DFT results

| crystal | symmetry | method | result |
|---|---|---|---|
| tetragonal Pd7SnSi2 | No. 139 | r2SCAN | optical reflectivity R at 450 nm 54 %; optical reflectivity R at 550 nm 56 %; optical reflectivity R at 633 nm 58 %; optical reflectivity R at 650 nm 58 % |
| monoclinic MgHgCl4 | No. 12 | r²SCAN+rVV10 shifted to the HSE06 gap | energy at which direct absorption first reaches 1 per micrometre 4.15 eV; calculated absorption onset relative to the band gap 0.46 eV; energy at which direct absorption first reaches 10 per micrometre 4.68 eV; α at 589 nm (direct transitions only) 0.00 per μm; ideal solar cell efficiency for a 0.5 μm thick absorber with direct absorption only 0.0 % |
| tetragonal La2Ni3AuSi4 | No. 115 | r2SCAN | ω_p 4.39 eV; square root of the mean-square Fermi velocity 5.31 ×10⁵ m/s; resistivity–mean free path product (ρλ) 13.8 ×10⁻¹⁶ Ω m²; smallest intraband plasma frequency 3.12 eV; largest principal value of ω_p 4.90 eV; product of resistivity and electron mean free path along the most favourable axis 11.2 ×10⁻¹⁶ Ω m² |
| monoclinic MnFe2(PO4)3 | No. 6 | r²SCAN+U | mean atomic volume 11 Å³/atom |
| CaNi4SbP2 | P4/mmm | r2SCAN | 3d-projected local density of states at the Fermi level per eV per calcium atom 0.31; 3d-projected local density of states at the Fermi level per eV per nickel atom 0.80; 5s-projected local density of states at the Fermi level per eV per antimony atom 0.042; 5p-projected local density of states at the Fermi level per eV per antimony atom 0.52; 3p-projected local density of states at the Fermi level per eV per phosphorus atom 0.36 |
| tetragonal Ti2Ni9Al | No. 123 | r2SCAN | bulk modulus B 211 GPa |
| monoclinic KScGe2O6 | No. 15 | r²SCAN shifted to the HSE06 gap | long-wavelength index of refraction 1.76; optical permittivity ε_opt 3.11; refractive index at a wavelength of 589 nm 1.79; static electronic birefringence 0.049; optical birefringence at 589 nm 0.052; Abbe number 47 |
| triclinic Na4CuMo3O12 | No. 2 | r2SCAN | ΔE_hull 15 meV atom⁻¹; E_coh 5.02 eV atom⁻¹; mass density 3.73 g/cm³ |
| tetragonal CaAu5Al | No. 119 | r2SCAN | ε_2^inter(0.5 eV) 42; ε_2^inter(0.75 eV) 48; ε_2^inter(1 eV) 48; ε_2^inter(1.25 eV) 30; ε_2^inter(1.5 eV) 26; ε_2^inter(2 eV) 17 |
| triclinic C12H23PSe | No. 2 | r²SCAN+rVV10 | 2p-projected electron count per C site in the occupied bands 3.3; 1s-projected electron count per H site in the occupied bands 0.7; DOS-weighted average of E − E_VBM over occupied H 1s states -5.19 eV; 3p-projected electron count per P site in the occupied bands 2.7; 4p-projected electron count per Se site in the occupied bands 4.7; DOS-weighted average of E − E_VBM over occupied Se 4p states -0.71 eV |
| orthorhombic Nb3V2Mo3 | No. 71 | r2SCAN | mean atomic volume 16 Å³/atom |
| rhombohedral Pt3RhSe8 | No. 166 | r²SCAN+rVV10 | 5d-projected electron count per Pt site in the occupied bands 8.4; centroid of the occupied Pt 5d PDOS (E_F = 0) -3.97 eV; 4d-projected electron count per Rh site in the occupied bands 7.9; centroid of the occupied Rh 4d PDOS (E_F = 0) -2.43 eV; 4p-projected electron count per Se site in the occupied bands 4.3; centroid of the occupied Se 4p PDOS (E_F = 0) -3.29 eV |